According to PBE0-D3(BJ), the gas-phase reaction Nb(SiMe3)F4 → NbF4 + SiMe3 has a r(Nb-Si), leaving ligand, reactant geometry of 2.654 Å, a cumulative Wiberg-Mayer bond order of the leaving ligand to the remaining fragment of 0.82, a relaxed force constant of the breaking bond of 124 N/m, a q_Bader(LG), reactant (LG = leaving group) of 0.19 e and an electronic bond dissociation energy without fragment relaxation of 228 kJ/mol.